Calculated properties

We ran ωB97M-V//ωB97X-D3(BJ) on gaseous [GaI3]2 (name: gallium triiodide dimer) (remark: not checked against measurements; probably a little low, as the bonds to iodine come out too short) and found that its vertical electron affinity is 1.60 eV and its anion vertical detachment energy (the anion is rearranged) is 4.37 eV.

When the gas-phase reaction SiH2I2 + HF → SiH2FI + HI is calculated with transition-state theory on PBE0-D3(BJ) (remark: not checked against measurements; the barrier from the reactants' complex may be much higher), the log10 of the rate per molecule in s⁻¹ under 100 Pa of the co-reactant (200 °C) is -7.6, the log10 of the rate per molecule in s⁻¹ under 100 Pa of the co-reactant (300 °C) is -5.7 and the log10 of the rate per molecule in s⁻¹ under 100 Pa of the co-reactant (400 °C) is -4.4.

We ran binary-encounter-Bethe (BEB) theory on Hartree-Fock orbitals with an ωB97M-V threshold on gaseous GaCl2I (name: dichloroiodogallium) (remark: not checked against measurements) and found that its electron-impact ionization rate coefficient (Maxwellian electrons, kT = 2 eV) is 3.4e-16 m³/s, its electron-impact ionization rate coefficient (Maxwellian electrons, kT = 3 eV) is 3e-15 m³/s, its electron-impact ionization rate coefficient (Maxwellian electrons, kT = 5 eV) is 2e-14 m³/s and its electron-impact ionization rate coefficient (Maxwellian electrons, kT = 10 eV) is 1e-13 m³/s.

We ran B2GP-PLYP-D3(BJ)//ωB97X-D3(BJ) on the gas-phase dissociative ionization e⁻ + PCl2(NHMe) → PCl2⁺ + NHMe + 2 e⁻ (remark: not checked against measurements) and found that its thermochemical threshold energy at 0 K is 11.88 eV.

We ran r2SCAN+rVV10 on an antiparallel bilayer of ZrSe2 with its upper layer shifted 1/6 of the cell's long diagonal from AbC CbA stacking (at +2% biaxial strain, sites lettered from the bottom, anions in capitals, AbC AcB is at 1/3) (remark: not checked against measurements) and found that its energy relative to AbC AcB stacking is 42.30 meV per unit cell, its interlayer spacing between the facing atomic planes is 3.464 Å and its electrostatic potential step (vacuum above minus below) is 11.9 mV.

We ran LC-ωPBE-D3(BJ)/SMD//B3LYP-D4 with no outer waters on the aqueous conversion of [Ti(HPO4)(OH)3(H2O)2]⁻ (distorted octahedral, singlet, ligand bound by 1 phosphoryl O, protonated at phosphoryl O) to [Ti(HPO4)(OH)3]⁻ (trigonal bipyramidal, singlet, ligand bound by 2 phosphoryl O, protonated at phosphoryl O) (balanced by liquid water; ligand, in any protonation state: phosphate) (remark: not checked against measurements) and found that its standard Gibbs energy change at 25 °C is -18.4 kJ/mol.

We ran r²SCAN on the 14 O atoms (those within 4 Å of the defect) at an O vacancy holding one H (charge +1; as H on metal; the missing O was bonded to 1 In and 2 Ga; nearest metals Ga at 1.9 Å, Ga at 2.0 Å, In at 2.3 Å, In at 3.3 Å and Ga at 3.5 Å) in amorphous In-Ga oxide (In:Ga = 1:2) (remark: not checked against measurements; a learned potential made the glass; without the cell's charged background, about 0.2 eV higher per unit of positive charge) and found that its mean initial-state O 1s binding-energy shift (relative to the same atoms without the defect) is 0.16 eV.

We ran PBE0-D3(BJ)//ωB97X-D3(BJ) on the gas-phase DI channel e⁻ + CH₂FCH₂ → 2e⁻ + C₂H₄⁺ + F (parent molecule: 2-fluoroethyl radical) (remark: not checked against measurements) and found that its thermochemical threshold energy at 0 K is 12.36 eV.

When an O atom (bonded to 1 In and 2 Ga; 3.57 Å from the defect) at an O vacancy holding two H (charge 0; as two H on metals; the missing O was bonded to 1 In, 1 Ga and 2 Zn; nearest metals In at 1.9 Å, Ga at 2.0 Å, Zn at 2.1 Å, Zn at 2.2 Å and Zn at 3.6 Å) in amorphous In-Ga-Zn oxide (In:Ga:Zn = 2:1:1) is calculated with r²SCAN (remark: such values missed their lab check; a learned potential made the glass; the sign means little, as η is near 1), the quadrupole coupling C_Q of ¹⁷O is 4.41 MHz and the field-gradient asymmetry η is 0.99.

When an O atom (bonded to 1 In and 3 Zn; 2.65 Å from the defect) at interstitial H (charge -1; as H on metal; nearest metals Zn at 1.7 Å, Zn at 1.8 Å, In at 2.7 Å, Zn at 2.7 Å and Zn at 2.9 Å) in amorphous In-Zn mixed oxide with a molar In-to-Zn ratio of 1:3 is calculated with LAK on r2SCAN geometries (remark: such values missed their lab check; a learned potential made the glass; usually not the lowest form at this charge), the quadrupole coupling C_Q of ¹⁷O is 1.66 MHz.

When the loss of H⁻ from SiH₂(OSiH₃) on gas-phase electron attachment to leave neutral SiH(OSiH₃) is calculated with ωB97M-V//ωB97X-D3(BJ) (remark: not checked against measurements), the thermochemical threshold energy at 0 K is 1.52 eV.

We ran r2SCAN+rVV10//rev-vdW-DF2 on the reaction SiH2Cl2* → SiHCl2* + H* on Si-terminated CoSi2(111) precovered with 5.4 SiCl per nm² (1.12 nm² surface supercell) (remark: the same calculation in rev-vdW-DF2 missed its lab check on clean surfaces' barriers; the clean surface's value is doubtful) and found that its energy of the transition state less that on the clean surface, both relative to the gas is 0.29 eV.